DFT results

| Crystal | Case | Functional | Remark | Log10 of the uptake rate on Mo(110) over that on HfO2 (150 °C) | Log10 of the uptake rate on Mo(110) over that on HfO2 (250 °C) | Log10 of the uptake rate on Mo(110) over that on HfO2 (350 °C) |
|---|---|---|---|---|---|---|
| bare Mo(110) vs. a-HfO2 (6.7 OH/nm²) | initial uptake of tetrakis(dimethylamido)hafnium with no inhibitor, precursor pressure of 10 Pa | transition-state theory on rev-vdW-DF2//r2SCAN+rVV10 (no better than guessing on published processes) | this method missed its lab check on sticking probabilities; first steps on ideal surfaces, not a film's selectivity; one patch of a glass that a learned potential made; this approach missed its lab check on selectivity; uptake on Mo(110) may be too high | 0.0 | 0.0 | 0.2 |